{"compound": "Na₂Ga₄Th₄N₅", "space_group": "P3̄m1", "method": "r²SCAN+rVV10", "shear modulus [GPa]": 21, "Young's modulus [GPa]": 55}
{"compound": "cadmium hydroxide fluoride", "space_group": "R3m", "method": "r²SCAN+rVV10", "formation energy [eV/atom]": -1.7}